First-principles data

crystal  space group  method  net moment [μB per atom]
LaBr3  R-3, No. 148  r2SCAN+D4  0.00